HSE06 predicts that orthorhombic AlGdO3 (temperature: 300) has a relative weight of the four-phonon channel in the scattering of phonons that carry heat, from HSE06-based Boltzmann transport at 300 K of 4.3 % and a phonon MFP at 50% of cumulative κL at 300 K from the HSE06 Boltzmann transport equation of 92.0 nm.

HSE06 gives MgMn2Se2S (space group P3m1) (temperature: 300) a relative weight of the four-phonon channel in the scattering of phonons that carry heat, from HSE06-based Boltzmann transport at 300 K of 18.2 % and a phonon MFP at 50% of cumulative κL at 300 K from the HSE06 Boltzmann transport equation of 62.1 nm.

HSE06 gives AgIn3Sb2Te2 (space group P-4m2) (temperature: 300) a relative weight of the four-phonon channel in the scattering of phonons that carry heat, from HSE06-based Boltzmann transport at 300 K of 22.3 % and a phonon MFP at 50% of cumulative κL at 300 K from the HSE06 Boltzmann transport equation of 90.2 nm.

HSE06 gives CuO (space group Pbam) (temperature: 300) a relative weight of the four-phonon channel in the scattering of phonons that carry heat, from HSE06-based Boltzmann transport at 300 K of 4.2 % and a phonon MFP at 50% of cumulative κL at 300 K from the HSE06 Boltzmann transport equation of 77.5 nm.